Simulation summary

tetragonal SnCaS₂ [I4₁/amd, no. 141] by hybrid DFT (HSE06) => calculated energy band gap 0.9 eV